Task: estimate the BEEF-vdW + harmonic transition-state theory on rescaled rev-vdW-DF2 geometries and vibrations result for outward diffusion of N at the Si-terminated ZrSi2(021) surface (axes c < a < b, 1.6 N atoms/nm², from its most stable site up to 2.58 Å deep to that on the surface) (remark: not checked against measurements; a host atom moved far off its site).
Answer: common logarithm of the first-order rate constant (s⁻¹) at 200 °C 9.3, common logarithm of the first-order rate constant (s⁻¹) at 300 °C 9.9 and common logarithm of the first-order rate constant (s⁻¹) at 400 °C 10.4